Compound	Symmetry	Functional	Result
rhombohedral Ba2AsAt	No. 166	r2SCAN+rVV10	first-neighbor distance r(Ba–As) 3.26 Å; first-neighbor distance r(Ba–At) 3.76 Å
orthorhombic HgBr2·H2O	No. 36	r2SCAN+rVV10	first-neighbor distance r(O–H) 0.97 Å; first-neighbor distance r(H–Br) 2.43 Å; first-neighbor distance r(Hg–Br) 2.44 Å
triclinic C26H34Ag2N10O6	No. 2	r2SCAN+rVV10	first-neighbor distance r(O–H) 0.98 Å; first-neighbor distance r(N–H) 1.01 Å; first-neighbor distance r(C–H) 1.08 Å; first-neighbor distance r(C–O) 1.25 Å; first-neighbor distance r(C–N) 1.33 Å; nearest-neighbour C–C distance 1.39 Å
trigonal SrInUBr6	No. 163	r2SCAN+U	first-neighbor distance r(U–Br) 2.93 Å; first-neighbor distance r(Sr–Br) 3.05 Å; first-neighbor distance r(In–Br) 3.33 Å